{"formula": "ErSi", "sg": "No. 62", "xc": "r2SCAN", "shear modulus of elasticity [GPa]": 74, "E [GPa]": 178}
{"formula": "TiSc₄N₄", "sg": "No. 166", "xc": "r2SCAN", "shear modulus of elasticity [GPa]": 86, "E [GPa]": 219}